Calculated properties

At the HSE06 level, ordered GeS0.5Te0.5 in #11 shows a volume of 24.8 Å³ per atom.

At the GGA-PBEsol level, CdCsLiTe2 in #119 shows a lowest optical phonon at the zone centre (negative if imaginary) of 48.48 cm⁻¹.

At the r²SCAN level, a neutral interstitial Cu atom in AgF3 in #204 (32-atom supercell) shows a largest shift of a host atom of 1.667 Å.

According to N12, Hg substituting for Ag (site 1 of 2) in Ag3F8 in P21/c (16.7% Hg) has a density of states within about 0.4 eV of the Fermi level of 0.306 states/eV per atom.